With r²SCAN with semicore states, we obtain for an In atom (bonded to 6 O at 2.06 to 2.48 Å) in amorphous In-Ga mixed oxide with a molar In-to-Ga ratio of 3:1 (defect-free, melt-quenched sample 4) (remark: such values missed their lab check, which had only other elements; a learned potential made the glass) a ¹¹⁵In quadrupolar coupling constant C_Q of -238 MHz.
Calculations on a Cl atom (bonded to B) of intact adsorbed BCl3 on amorphous InGaZnO4 with 6.9 OH per nm² (coverage 0.86 per nm²) with r²SCAN ΔSCF on r²SCAN+rVV10 geometries (remark: its lab check passed, but had no case like this; one small patch, and a learned potential made the glass; the surface is metastable, as it has a lower form; a bond of the surface opens) yield a BE(Cl 2p3/2) relative to E_vac of the surface prior to adsorption (single-line experimental calibration) of 204.07 eV.
With RPBE ΔSCF on r²SCAN+rVV10 geometries, we obtain for a C atom (in C3H7Cl2Si; bonded to 3 H and C) of reacted Si(nPr)Cl3 (split into C3H7Cl2Si (on O) and Cl (on Mo)) on Mo(110) surface with a 1/2 ML (2×1) oxygen overlayer in threefold sites (surface coverage 0.89 nm⁻²) (remark: its lab check passed, but had no case like this; other products may be lower) a binding energy of the C 1s photoemission line (zero at the Fermi level, calibrated using one measured line) of 284.61 eV.
Calculations on the band of the Mo-Cl stretch of Cl bonded to Mo and Ru (mixed with the Ru-Cl stretch of Cl bonded to Mo and Ru; one mode per cell) at the reacting site after the step MoO2Cl2 → MoOCl2* + O* on bare (0001)-oriented Ru (in-plane cell area of 1.0 nm²) with rev-vdW-DF2 (remark: such values missed their lab check in r2SCAN+rVV10; the product may have lower forms) yield a harmonic frequency ω of 307 cm^-1.
Calculations on carbon at an interstitial site (Cᵢ) in monoclinic gallium oxide (spin magnetic moments of 0 and 1 μB in charge states 0 and -1, respectively, metastable in charge state 0) with DD-r²SCAN (remark: a lower electronic state was found; one vibration describes it poorly; such values missed their lab check) yield a Huang-Rhys parameter for charge state 0, from the relaxed geometry of charge state -1 of 35, an effective harmonic phonon energy of the q = 0 potential energy curve in the 0/-1 configuration coordinate diagram of 51 meV and an effective harmonic phonon energy of the q = -1 potential energy curve in the 0/-1 configuration coordinate diagram of 61 meV.
With LAK with a full core hole on r²SCAN geometries, we obtain for an O atom (of a hydroxyl; neighbours In at 2.12 Å (which has 6 O), Zn at 2.15 Å (5 O), In at 2.34 Å (6 O); H at 1.005 Å; 1.0 Å from the defect) at interstitial H (charge +1; as a hydroxyl; nearest metals In at 2.5 Å, In at 2.7 Å, In at 2.8 Å, Zn at 2.8 Å and In at 2.9 Å) in amorphous In-Ga-Zn oxide (In:Ga:Zn = 2:1:2) (remark: such values missed their lab check; a learned potential made the glass; includes a lasting rearrangement of the glass) a change in oxygen K-edge X-ray absorption onset energy from that of the same atom without the defect of 1.73 eV and a defect-induced shift of the same atom's O K-edge absorption centroid of 1.47 eV.
Calculations on a C atom (bonded to 2 H and 2 C) of intact adsorbed EtCOOH on bare Si(100) in the p(2×2) buckled-dimer reconstruction (surface coverage 0.85 nm⁻²) with r²SCAN ΔSCF on r²SCAN+rVV10 geometries yield a BE(C 1s) relative to E_vac of the surface prior to adsorption (single-line experimental calibration) of 289.50 eV.
Calculations on amorphous Al₂O₃ with one added Cd atom (charge state q = +2, lowest-energy site per supercell, averaged over supercells) with r2SCAN (remark: a learned potential made the glass) yield a net Bader charge of Cd of 1.31 e and a M_tot of 0 μB.
Calculations on the gas-phase ion-pair formation e⁻ + GeHEt3 → GeHEt2⁻ + C2H5⁺ + e⁻ with ωB97M-V//ωB97X-D3(BJ) (remark: not checked against measurements) yield a minimum energy thermochemically required for the reaction at 0 K of 9.86 eV.
With HSE06, we obtain for C_In defect in a free-standing InSe monolayer a maximum stable charge state of 1 e and a q_min (stable charge states) of -1 e.
Calculations on the reaction BH3(g) → BH2* + H* (dissociative adsorption; BH2 goes to the C atom and H to the Si atom) at an atom of a step's edge and a top atom bonded to it (bare C and bare Si) on otherwise H-terminated 4H-SiC(0001) with bilayer steps (A = 2.62 nm² per surface cell) with rev-vdW-DF2//r²SCAN+rVV10 (remark: not checked against measurements) yield a product energy referenced to the separated reactants of -3.09 eV.
With r²SCAN on r²SCAN+rVV10 geometries, we obtain for substitutional nitrogen at the O site in the 180° polarization domain wall lying on (010) in Pca2_1 Hf₀.₅Zr₀.₅O₂ (tetragonal pattern maintained, in-register polar layers, cation planes alternating along the c axis, defect charge -1, position (0.25, 0.75, 0.25) in nonpolar parent coordinates, O site with CN = 3, DW area per defect 53 Å²) (remark: not checked against measurements; uncorrected for its images' field, which can attract the wall) an abs(ΔE) between the two domains of 0.027 eV.